DFT results

Formula; Symmetry; Case; Functional; Result
Zr-Cu-Sn compound ZrCuSn; Pnma; (101) facet; PET-MAD; "adsorption energy of whole CH4 by a learned potential, which relaxed the structures -0.42 eV; energy of CH4's fragments side by side by a learned potential, which relaxed the structures -0.70 eV"
Y-Ni-Sn compound YNiSn; Pnma; (101) facet; PET-MAD; "adsorption energy of whole CH4 by a learned potential, which relaxed the structures -0.34 eV; energy of CH4's fragments side by side by a learned potential, which relaxed the structures -0.51 eV"
Y-Ru-In compound YRuIn; Pnma; (210) facet; PET-MAD; "adsorption energy of whole CH4 by a learned potential, which relaxed the structures -0.29 eV; energy of CH4's fragments side by side by a learned potential, which relaxed the structures -0.61 eV"
Ti2Sb (titanium antimonide); I4/mmm; (001) facet; PET-MAD; "adsorption energy of whole CH4 by a learned potential, which relaxed the structures -0.14 eV; energy of CH4's fragments side by side by a learned potential, which relaxed the structures 1.82 eV"
ThIrGe2 (thorium iridium germanide); Cmcm; (110) facet; PET-MAD; adsorption energy of whole CH4 by a learned potential, which relaxed the structures -0.60 eV
ScNiGe (scandium nickel germanide); Pnma; (101) facet; PET-MAD; "adsorption energy of whole CH4 by a learned potential, which relaxed the structures -0.41 eV; energy of CH4's fragments side by side by a learned potential, which relaxed the structures -1.13 eV"
Th-Cu-Sn compound ThCu2Sn; P6_3/mmc; (11-20) facet; PET-MAD; "adsorption energy of whole CH4 by a learned potential, which relaxed the structures -0.38 eV; energy of CH4's fragments side by side by a learned potential, which relaxed the structures -0.44 eV"